Computed values

| compound | space group | case | method | remark | N↑ − N↓ summed over all Ge atoms [electrons] | N↑ − N↓ summed over all Si atoms [electrons] |
|---|---|---|---|---|---|---|
| zinc-blende SiGe | F-43m | vacancy of Ge, an ordered alloy, charge -1, spin 1/2, about Cs symmetry | r²SCAN on HSE06 geometries | a lower, rearranged state exists; the state is in doubt; the ground state is unsure | 0.30 | 0.70 |